Computed values

PBE run on MoTaN₂ (P3m1), N-site C (C_N) (site 4 of 4), 6.25% C doping finished: density of states within about 0.4 eV of the Fermi level = 0.315 states/eV per atom
PBEsol run on Co₅Fe (P-6m2) finished: density of states within about 0.4 eV of the Fermi level = 1.212 states/eV per atom, spin polarisation near the Fermi level = -26.26 %, largest spin moment on one atom = 2.139 μB
vdW-DF-cx run on TaMoS2Se2 (P3m1) finished: density of states within about 0.4 eV of the Fermi level = 0.359 states/eV per atom
vdW-DF-C09 run on Ti₄LiKO₈ (F-43m), neutral vacancy on the O sublattice (V_O) (3-fold site), cell size N_atoms = 28 finished: density of states within about 0.4 eV of the Fermi level = 0.506 states/eV per atom